Computed values

crystal, system, theory, remark, clamped static relative permittivity perpendicular to the c axis, static dielectric constant along c at fixed strain
Sc-doped wurtzite ZnO with Sc on 12.5% of cation sites and charge-compensating vacancies on 6.25% of cation sites, "stress-free, Zn39Sc6O48 SQS supercell, one configuration", DFT (PBEsol), not checked against measurements, 9.43, 12.00
"GaN (wurtzite), Ca content 8.33% and Si content 8.33% of cation sites", "(0001) growth plane, 0% biaxial strain, disorder represented by a single quasi-random Ga40Ca4Si4N48 supercell", r2SCAN+rVV10, not checked against measurements, 10.08, 11.01
"GaN (wurtzite), Be content 4.17% and Ge content 4.17% of cation sites", "stress-free, Ga44Be2Ge2N48 SQS supercell, one configuration", r2SCAN+rVV10, not checked against measurements, 9.62, 10.63
"GaN (wurtzite), Ca content 4.17% and Sn content 4.17% of cation sites", "stress-free, Ga44Ca2Sn2N48 SQS supercell, one configuration", DFT-LDA, not checked against measurements, 10.08, 11.19
"GaN (wurtzite), Ca content 16.7% and Si content 16.7% of cation sites", "(0001) growth plane, 0% biaxial strain, disorder represented by a single quasi-random Ga32Ca8Si8N48 supercell", r2SCAN meta-GGA, not checked against measurements, 10.79, 12.22
"AlN (wurtzite), Sr content 12.5% and Hf content 12.5% of cation sites", "stress-free, Al36Sr6Hf6N48 SQS supercell, one configuration", DFT-LDA, -, 10.36, 12.13
"GaN (wurtzite), Ca content 16.7% and Zr content 16.7% of cation sites", "(0001) growth plane, +2% biaxial strain, disorder represented by a single quasi-random Ga32Ca8Zr8N48 supercell", DFT-LDA, not checked against measurements, 12.42, 16.01